According to DFT-LDA, Pd2Te3 in R-3 (remark: doubtful: it includes the strain energy of another functional's geometry) has a formation energy from the elements of -0.26 eV/atom. At the PBEsol+D3(BJ) level, P2Zn in Pna21, #33 shows a transverse wave speed cT in a polycrystalline solid of 3.471 km/s and a Debye temperature ΘD from the average sound velocity of 433.1 K. In the lab, P2Zn (α, P41212) shows a Debye temperature of 465 K.